crystal & system & method & remark & partial charge of the attacked magnesium from Bader analysis [e] & Bader charge on the leaving O atom [e] & Bader charge of the molecule-derived attacking H [e] & Bader charge on the transferred H atom [e] \\
\hline
amorphous MgSiO3 & reaction Mg-O + H2 → Mg-H + H-O of one molecule with one Mg-O bond, at one 1.91 Å bond picked for a low transition state, with the attacked Mg bonded to 5 O, and the leaving O to 1 Si and 2 Mg at angles of 88° and 170° to the bond, in the product & r2SCAN+rVV10 & a learned potential made the glass; other bonds change too; the attacked bond doesn't fully break & 1.69 & -1.51 & -0.74 & 0.65 \\